Calculated properties

Compound & System & Functional & Remark & Binding energy (positive if bound) relative to 2 separate atoms of interstitial H 5.2 Å into the amorphous Al$_{2}$O$_{3}$, Fermi level at the VBM of amorphous InGaZnO$_{4}$ [eV] & E$_{B}$ (bound if positive) relative to 2 separate interstitial H atoms at 5.2 Å in a-Al$_{2}$O$_{3}$, for E$_{F}$ = E$_{midgap}$(a-InGaZnO$_{4}$) [eV] & Binding energy of 2 H atoms relative to separate interstitials 5.2 Å into amorphous Al$_{2}$O$_{3}$ (positive if bound), Fermi level at the amorphous InGaZnO$_{4}$ conduction-band edge [eV] \\
\hline
defect complex V_O + 2 H near the heterointerface of an amorphous Al$_{2}$O$_{3}$ film on amorphous InGaZnO$_{4}$ & 0.4 Å into the amorphous Al2O3 from interface 2 & HSE06 hybrid DFT & one site in one model; includes a wider rearrangement of the stack; an unsure charge correction; a lower structure may be missing; the passivant doesn't stay bonded at the defect; not checked against measurements & 0.06 & 0.06 & 0.06 \\